1. a-GaZnO (Ga:Zn = 5:1), Ga atom (neighbours O at 1.86, 1.95, 1.98 and 2.25 Å; H at 1.55 Å; nearest metal Ga at 3.02 Å; 1.55 Å from the defect) at an O vacancy holding one H (charge -1; as H on metal; the missing O was bonded to 3 Ga; nearest metals Ga at 1.9 Å, Ga at 2.0 Å, Ga at 2.5 Å, Ga at 2.9 Å and Zn at 3.0 Å): DFT (r2SCAN) (remark: not checked against measurements; a learned potential made the glass; metals trap two of the electrons; includes a lasting rearrangement of the glass; without the cell's charged background, about 0.2 eV higher per unit of positive charge; with the core hole its sign may differ) initial-state Ga 1s binding-energy shift (relative to its element's mean in the defect-free film) 0.01 eV, initial-state Ga 1s binding-energy shift (relative to the same atom without the defect) 0.03 eV